Calculated properties

Pd6Cu2Ge (P-62m) | MACE-MPA-0 (machine-learned potential) | volume: 14.7 Å³ per atom
UIrSi₃ (No. 107), neutral uranium monovacancy, simulation box of 25 atoms | DFT-PBEsol | density of states within about 0.4 eV of the Fermi level: 1.181 states/eV per atom | spin polarisation near the Fermi level: 64.75 % | net spin moment of the cell: 7.783 μB | largest spin moment on one atom: 1.736 μB
CaMgAsO4F (C2/c), Bi substituting for Ca, 1 in 4 | DFT (LDA) (remark: doubtful: it includes the strain energy of another functional's geometry) | substitution energy: 6.91 eV
Y₂ScCu₃ (110) surface (No. 123), 9.5 Å thick film | HISS | density of states within about 0.2 eV of the Fermi level: 0.699 states/eV per atom
Zr₂PdS₄ (No. 141) | DFT-PBEsol | lattice constant a: 7.391 Å | lattice constant c: 10.36 Å
Sr₃CaHf₄O₁₂ (No. 6), scandium replacing hafnium (site 2 of 2), 1 out of 8 | PET-OMat-S+D3(BJ) (machine-learned potential) | substitution energy: 1.91 eV
FrNaH₂ (100) surface (No. 129), 18.0 Å thick film | hybrid DFT (HSE06) | surface energy: 0.21 J/m²
AuCuAlInTe₄ (No. 5) | DFT (r2SCAN) | energy of mixing from AuCuIn2Te4 and AuCuAl2Te4 in the I-4 structure: 5.708 meV/atom